DFT results

Within PBE0@PBE, AlB2N3 (P63/mmc) (at 1.5 GPa) is found to have a calculated direct band gap of 4.361 eV.

Within DFT (PBE), TaAsO (C2/m) (remark: doubtful: it includes the strain energy of another functional's geometry) is found to have a formation energy per atom of -1.24 eV atom⁻¹.

V6O13 (C2/m, monoclinic) (-1.5% (001) biaxial strain, out-of-plane dimension fixed) was studied in DFT (PBE), where its magnetization M equals 0.20 μB/atom.

wurtzite InN (P6_3mc, hexagonal) (uniaxial strain ∥ [0001]: -0.5%) was studied in DFT (PBEsol), where its strain energy per atom equals 0.263 meV per atom and its σ_uniaxial (tensile > 0) equals -0.858 GPa.

Within hybrid DFT (HSE06), PbSbAsO6 (P312, trigonal) ((0001) biaxial strain, ε = -1.2%) is found to have a calculated energy band gap of 3.40 eV.

TiO2 (anatase) (uniaxial strain ∥ [001]: -0.75%) was studied in Buckingham (force field), where its strain energy per atom equals 0.333 meV per atom and its σ_uniaxial (tensile > 0) equals -1.266 GPa.

Within DFT (PBE), La2FeAlO6 (P4/mmm) is found to have a Fermi-level density of states of 0.227 states/eV per atom, a spin polarization ratio near the Fermi energy of -55.02 % and a highest spin magnetic moment among all atomic sites of 2.139 μB.

Within DFT (LDA), Al4P3As (Amm2, orthorhombic) ((001) biaxial strain, ε = -2.4%) is found to have an a-axis lattice constant of 3.791 angstrom, a unit-cell edge length b of 7.582 angstrom, a unit cell dimension c of 11.25 angstrom, a calculated density of 2.833 g/cc, a nearest-neighbor distance averaged over all atoms of 2.349 angstrom and a shortest As–X distance (X in the first shell) of 2.394 angstrom.